Calculated properties

aqueous equilibrium [Cd(C6H4O2)(H2O)3] + C6H4O2²⁻ ⇌ [Cd(C6H4O2)2(H2O)2]²⁻ + H2O, ligand, in any protonation state: catecholate by LC-ωPBE-D3(BJ)/SMD//B3LYP-D4 with no outer waters (remark: the same calculation in ωB97M-V/SMD missed its lab check; the method's mean absolute error on like measurements is 10.4 log units) -> log K for binding at 25 °C 13.7
Zn diffusion along the Rh(111)/Ti-terminated TiN(111) coincidence interface, surface cell ratio 16:13, misorientation 13.9°, ε1 = -0.4% and ε2 = -0.4% in TiN by RPBE (remark: the same calculation in r2SCAN missed its lab check; an idealized interface; metastable, as the host can rebuild around the defect) -> segregation energy from the Rh lattice interior, most stable bulk site as reference (negative = stable segregation) -0.15 eV
gaseous Hf(NHtBu)(OMe)3, name: (tert-butylamido)trimethoxohafnium by binary-encounter-Bethe (BEB) theory on Hartree-Fock orbitals with an ωB97M-V threshold (remark: not checked against measurements) -> total ionization cross section at an incident electron energy of 70 eV 29.2 Å², total ionization cross section at an incident electron energy of 100 eV 29.0 Å², total ionization cross section at an incident electron energy of 200 eV 23.7 Å², total ionization cross section at an incident electron energy of 500 eV 14.2 Å², total ionization cross section at an incident electron energy of 1000 eV 8.67 Å²
Pb-doped Si3Ge (P-4m2, 3.12% of Ge sites substituted, 3.8×10²⁰ cm⁻³), neutral dopants arranged periodically in an ordered alloy, fixed undoped r2SCAN cell, without spin-orbit interaction by LAK on r2SCAN geometries (remark: not checked against measurements) -> impurity potential seen by electrons 0.21 eV from E_C at a crystal momentum transfer of 0.57 Å⁻¹ (rms matrix element × V_cell) 20 eV Å³
monoclinic ZrO2 [P21/c], Cl on O's site next to Sc on Zr's site, charge -1, spin 1/2, on the O site with 3 Zr at a mean 2.09 Å, about C1 symmetry, nucleus: Zr with 7 O at 2.03 to 2.30 Å, 4.0 Å from the atom with the most spin by r2SCAN on HSE06 geometries (remark: hardly checked against measurements for such a metal; much of the isotropic part may be the PAW potential's error; the isotropic part is numerically unsure by about 3 MHz; the orbital term is left out, and may be large; the isotropic part lacks core polarization; in a test radical the isotropic part was over 25% off the all-electron value) -> isotropic hyperfine parameter a for zirconium-91 4.94 MHz
2×1-reconstructed Si0.5Ge0.5(100) surface, one F per dimer atom, etch step (*Ge)2GeF2 → the surface without it + GeF2(g) (GeF2 leaving; once the site has reacted with 1 F2), simulation cell with a 1.22 nm² cross-section parallel to the surface by RPBE//r2SCAN+rVV10 (remark: r2SCAN+rVV10 missed its lab check on barriers; one random arrangement of the alloy) -> activation energy E_a 1.19 eV, backward barrier from the adsorbed product state 0.57 eV
gas-phase addition Rh(Me-amd)(CO)2 + SiH2Cl2 = Rh(Me-amd)(SiH2Cl)Cl(CO)2, Me-amd: N,N'-dimethylacetamidinate by PBE0-D3(BJ)//ωB97X-D3(BJ) (remark: the same calculation in ωB97M-V missed its lab check on transition metals' reaction enthalpies; the path may end in a higher isomer of the product) -> molar reaction enthalpy Δ_rH at T = 298 K 0.0 kJ/mol
amorphous In-Ga-Zn oxide (In:Ga:Zn = 3:1:1), Zn atom (bonded to 4 O at 1.96 to 1.98 Å), defect-free, quenched sample 5 by r²SCAN (remark: such values missed their lab check; a learned potential made the glass) -> C_Q (e²qQ/h) of ⁶⁷Zn 16.9 MHz, asymmetry parameter of the nuclear quadrupole interaction 0.88
zinc-blende AlAs, oxygen at the arsenic position complexed with the hydrogen interstitial (O(As)–H(i)), charge +2, atom: Al with 1 O at 1.93 Å and 3 As at 2.42 to 2.52 Å, 1.9 Å from the defect by r2SCAN ΔSCF (remark: such values missed their lab check, which had only other elements; one k-point can split like atoms by about 0.3 eV) -> Al 2p core-level binding energy shift from the defect-free crystal 1.38 eV, initial-state Al 2p binding-energy shift with respect to the pristine crystal 1.18 eV, final-state term of the Al 2p CLS (referenced to the defect-free bulk) 0.20 eV
baddeleyite-type HfO2, nitrogen at the oxygen position complexed with titanium at the hafnium position (N(O)–Ti(Hf)), charge +2, spin 1/2, on the O site with 3 Hf at a mean 2.08 Å, about C1 symmetry, nucleus: Hf with 7 O at 2.06 to 2.26 Å, 3.1 Å from the atom with the most spin by DD-PBE0 on HSE06 geometries -> N↑ − N↓ in the atom's Voronoi cell 0.006 electrons
β-ZrF4(100) with one extra ZrF4 unit, ligand transfer F* + B(CH3)3 → CH3* + BF(CH3)2, which hands CH3 to the added Zr atom (originally bonded to 6 F), simulation cell with a 1.54 nm² cross-section parallel to the surface by ωB97M-V//r2SCAN+rVV10 (remark: r2SCAN+rVV10 missed its lab check on barriers; a lower path may exist) -> E_a from the adsorbed state 0.54 eV, relative energy of the transition state, with the separated reactants as zero 0.23 eV, backward barrier from the adsorbed product state 0.07 eV, overall barrier height with desorption, max(E_j − E_i) for state j after state i 1.17 eV
SiO2 (amorphous, Si:OH = 6:1, model formula Si36O75H6), one NO molecule, at one cell's bottleneck, in a ring of 6 Si and 6 O atoms, centred 1.96 Å from the nearest atom of the undisturbed glass, closest contact N to O 2.40 Å by PBE0-D3(BJ) on r2SCAN+rVV10 geometries (remark: not checked against measurements; the glass is a bond-switching model; the search can miss sites where the gas takes an electron or reacts) -> activation energy for permeation, from the gas phase to the top of the easiest path through the glass 1.25 eV, activation energy for diffusion, from the most stable site to the top of the easiest path through the glass 1.55 eV
Rh(acac)(CO)2* → Rh(acac)(CO)* + CO* on Rh(211) with 7.9 O per nm² preadsorbed, 1.78 nm² cell, acac: acetylacetonate by harmonic transition-state theory on r2SCAN+rVV10//rev-vdW-DF2 (remark: the same calculation in rev-vdW-DF2 missed its lab check on clean surfaces' barriers; the surface itself rearranges; the slab's lower magnetic state isn't used; may be too fast, as any rise to the separated fragments isn't counted) -> log10 of the forward rate coefficient in s⁻¹ at 200 °C 6.6, log10 of the forward rate coefficient in s⁻¹ at 300 °C 7.5, log10 of the forward rate coefficient in s⁻¹ at 400 °C 8.2
a layer of atomic F on the Si-terminated ZrSi2(021) surface, axes c < a < b, 4.9 F atoms/nm² by RPBE on rescaled rev-vdW-DF2 geometries (remark: the same calculation in rev-vdW-DF2 missed its lab check on pure metals) -> ⟨E_ads⟩ per F, reference HF(g) − ½ H2(g), negative if exothermic -1.08 eV
solid Al2(OSiMe3)2Cl4, molecular crystal, sp. gr. P21/c, Z(primitive) = 2 by r2SCAN-D4//rev-vdW-DF2 (remark: the same calculation in rev-vdW-DF2 missed its lab check on differences between like compounds; melting and decomposition are ignored; this method overstates metal-organics' vapor pressures, on average over tenfold) -> log10 of the vapor pressure in Pa at 25 °C 0.9
amorphous SiO2 sandwiched between TaN(001) electrodes with 4.0 additional O atoms/nm², O atom (bonded to 1 Si at 1.60 Å and 1 Ta at 1.88 Å with an angle of 176°; 3.1 Å from the defect's centre; 1.8 Å into the amorphous SiO2 from the electrode's outer plane) at O on N's site (in the electrode's outer plane) in a stack by r2SCAN ΔSCF (remark: atoms' shifts narrowly missed their lab check; one small model of the interface) -> O 1s core-level shift relative to the same atom in the defect-free structure 0.20 eV
bilayer of H-MoSeTe (Te-Mo-Se from the bottom) on H-MoSeTe (Se-Mo-Te from the bottom) sliding from AbA BcB to AbA CaC stacking, stacking written from the bottom layer up, anion sites capitalized by r2SCAN+rVV10 (remark: this method missed its lab check) -> shear soliton width (Frenkel-Kontorova model) 4.17 nm
GeH4 adsorbed on bare GaAs(110), coverage 0.74 per nm², intact by RPBE-D3//r2SCAN+rVV10 (remark: the same calculation in r2SCAN+rVV10 missed its lab check) -> E_ad (negative values indicate attraction to the surface) -0.28 eV
a bilayer of MoSiGeN4 (N-Ge-N-Mo-N-Si-N from the bottom) on MoSi2N4 in AbBcBbA BcCaCcB stacking, sites lettered from the bottom, anions in capitals, strained to a common lattice by optB86b-vdW (remark: not checked against measurements) -> distance from the top atomic plane of the lower layer to the bottom atomic plane of the upper layer 2.910 Å, change in electrostatic potential from the bottom vacuum to the top vacuum 696.6 mV, interlayer shear phonon frequency with the layers treated as rigid 18.2 cm⁻¹, rigid-layer breathing mode frequency 31.4 cm⁻¹
Hf [P63/mmc], cleavage on the (11-20) plane, cut between atomic planes 1.60 Å apart by r²SCAN (remark: r2SCAN probably overstates the clean faces' magnetism) -> rigid decohesion energy at an opening of 0.15 Å 0.072 J m-2, rigid decohesion energy at an opening of 0.3 Å 0.256 J m-2, rigid decohesion energy at an opening of 0.45 Å 0.509 J m-2, rigid decohesion energy at an opening of 0.6 Å 0.792 J m-2, rigid decohesion energy at an opening of 0.8 Å 1.194 J m-2, rigid decohesion energy at an opening of 1.05 Å 1.699 J m-2
gaseous SeH(SiMe3), name: hydrido(trimethylsilyl)selenium by binary-encounter-Bethe (BEB) theory on G0W0 levels//ωB97X-D3(BJ) (remark: not checked against measurements) -> total ionization cross section at an incident electron energy of 70 eV 18.1 Å², total ionization cross section at an incident electron energy of 100 eV 17.1 Å², total ionization cross section at an incident electron energy of 200 eV 12.9 Å², total ionization cross section at an incident electron energy of 500 eV 7.28 Å², total ionization cross section at an incident electron energy of 1000 eV 4.34 Å²
hexagonal Ru [P63/mmc], (11-20) equi-biaxial tensile straining with free Poisson relaxation perpendicular to the plane by r²SCAN -> volumetric strain under a biaxial strain of 0.8% 1.1 %, volumetric strain under a biaxial strain of 2% 2.8 %, volumetric strain under a biaxial strain of 4% 5.9 %, volumetric strain under a biaxial strain of 6% 9.0 %
cubic BN [F-43m], silicon at the boron position complexed with a boron vacancy defect (Si(B)–Vac(B)), net charge -2 e by r²SCAN (remark: such values missed their lab check, which had only other elements) -> initial-state B 1s core-level binding energy shift relative to the pristine crystal for an atom 2.2 Å from the defect center -1.46 eV, initial-state chemical shift of the B 1s binding energy with respect to the defect-free host, averaged over 2 atoms located 2.8 Å from the center of the defect -1.69 eV, initial-state chemical shift of the B 1s binding energy with respect to the defect-free host, averaged over 4 atoms located 3.3 Å from the center of the defect -1.76 eV, initial-state B 1s core-level binding energy shift relative to the pristine crystal for an atom 3.7 Å from the defect center -1.81 eV
clean InAs(001)-β2(2×4), reaction InCl(g) → InCl* (adsorption of a growth species), 2.96 nm² cell by rev-vdW-DF2//r2SCAN+rVV10 (remark: not checked against measurements) -> reaction energy for adsorption (negative if exothermic) -1.24 eV
the aqueous conversion of [Au(C2H4NO2)2]⁺ (square planar, singlet, ligand bound by 2 amine N and 2 carboxyl O) to [Au(C2H4NO2)(C2H5NO2)(OH)]⁺ (square planar, singlet, ligand bound by 2 amine N and 1 carboxyl O, protonated at carboxyl O), balanced by liquid water; ligand, in any protonation state: glycinate by ωB97M-V/SMD//B3LYP-D4 with no outer waters (remark: not checked against measurements) -> change in standard Gibbs free energy at 25 °C 23.4 kJ/mol
Cu_4 on unpassivated Si(100) p(2×2) (buckled-dimer reconstruction), most stable structure located, not reacted with the substrate by HSE06+D3(BJ)//r2SCAN+rVV10 (remark: the same calculation in r2SCAN+rVV10 missed its lab check; may include a change of the surface itself; an atom lies within the surface; includes the cost of raising sunken adatoms to the surface; the intact adatom is only metastable) -> island binding energy per atom with respect to well-separated adatoms (> 0 if bound) 0.36 eV
intermediate in the aqueous cleavage of the Si-O bond of Si(OH)3-OH by acid hydrolysis with H3O⁺, no further explicit waters, etchant at 1 mol/L, associative path; at this point: adduct by B3LYP-D4/C-PCM -> Si-O bond distance (bond to the leaving group) 1.925 Å
alpha-cristobalite SiO2 (101) surface carrying 4.9 × 10¹⁴ single silanols/cm², band of the Mo-O stretch of O bonded to Mo (one mode per cell) at the reacting site before the step O-MoOCl3* + NH3 → O-MoOCl2(NH2)* + HCl (earlier: MoOCl4 binds at O-H and loses Cl as HCl), cell covering 1.6 square nanometres by r2SCAN+rVV10 (remark: such values missed their lab check in r2SCAN+rVV10) -> harmonic frequency ω 1057 cm⁻¹, harmonic frequency of the deuterated isotopologue (D replacing H) 1057 cm⁻¹
amorphous phase of In-Ga-Zn-O with 2:1:2 cation stoichiometry, In atom (bonded to 5 O; 3.99 Å from the defect) at interstitial H (charge +1; as a hydroxyl; nearest metals Zn at 2.5 Å, In at 2.6 Å, In at 2.7 Å, Zn at 2.9 Å and In at 3.1 Å) by LAK on r2SCAN geometries (remark: such values missed their lab check, which had only other elements; a learned potential made the glass) -> indium-115 quadrupolar coupling C_Q -199 MHz
corundum-type Ga2O3, silver interstitial (Ag(i)) by r²SCAN (remark: the spin is unsure; a lower state may be missing) -> on-site magnetic moment of Ag in the +2 charge state, integrated over the PAW sphere 0.41 μB
polar o-Hf0.5Zr0.5O2 with 3.12% of the cations replaced by Ba and 1.56% of the O sites left vacant as compensation, uniform switching through the tetragonal structure, (001) film, ε_biax = -1%, one quasirandom Zr16Hf15BaO63 cell by HSE06 on r2SCAN+rVV10 geometries (remark: not checked against measurements) -> energy barrier for polarization reversal 60.5 meV per formula unit
HfZrO4 [Pc], silicon at the hafnium position complexed with an oxygen vacancy defect (Si(Hf)–Vac(O)), O site, 2 Hf + 1 Zr neighbours at a mean 2.11 Å, net moment 0 μB at charge 0 and 1 μB at charge -1, metastable form at charge -1 by HISS (remark: it has rearranged away from the named sites; such values missed their lab check) -> vertical defect-to-conduction-band transition energy, initial charge -1 1.69 eV